With GGA-PBEsol, we obtain for La2LuO6Y [Pm] an a of 5.827 Å, a length of lattice vector b of 3.746 Å, a cell length c of 6.586 Å, a volumetric mass density of 7.366 g/cm3, an average nearest-neighbor distance of 2.253 Å and a conventional-cell β of 90.62 degrees.